Computed values

| formula | space group | system | method | result |
|---|---|---|---|---|
| RhCoPd2As2 | P-4m2 | - | PBEsol+DMFT | largest local d moment surviving at long times in the paramagnet 0.057 Bohr magnetons; largest equal-time local magnetic moment of any d shell 1.415 Bohr magnetons; quasiparticle mass renormalization 1.170 |
| AlCoSi | P21/m | at 9 GPa | PBEsol+DMFT | largest local d moment surviving at long times in the paramagnet 0.092 Bohr magnetons; largest equal-time local magnetic moment of any d shell 1.277 Bohr magnetons; quasiparticle mass renormalization 1.151 |
| CaVZnF6 | P312 | - | PBEsol+DMFT | largest local d moment surviving at long times in the paramagnet 2.994 Bohr magnetons; largest equal-time local magnetic moment of any d shell 3.020 Bohr magnetons |
| AgInNi | Imma | - | PBEsol+DMFT | largest local d moment surviving at long times in the paramagnet 0.073 Bohr magnetons; largest equal-time local magnetic moment of any d shell 0.967 Bohr magnetons; quasiparticle mass renormalization 1.294 |